V₂GaC MAX phase / HISS / lowest zone-centre optic mode frequency (negative when imaginary) 105.0 cm-1
ordered AlAs₀.₈Sb₀.₂ (I-4m2) / DFT (PBEsol) / lowest zone-centre optic mode frequency (negative when imaginary) 56.96 cm-1
CaAgSeBr (R-3m), lattice parameters set to CaAgSeI values / HSE06+D3 / lowest zone-centre optic mode frequency (negative when imaginary) 31.27 cm-1
Pb₂CdSSe₂ (P-3m1) / DFT (r2SCAN) / lowest zone-centre optic mode frequency (negative when imaginary) 45.02 cm-1